Calculated properties

Compound	Case	Functional	Bader atomic charge of the W atom taking part in the reaction, at the transition state [e]	Bader atomic charge of the N atom taking part in the reaction, at the transition state [e]	Bader atomic charge of the H atom taking part in the reaction, at the transition state [e]
bare W(110)	reaction BuNH2 → C4H10N* + H* (by N-H scission; BuNH2 = butylamine), 1.13 nm² cell	r2SCAN+rVV10	0.40	-1.13	-0.04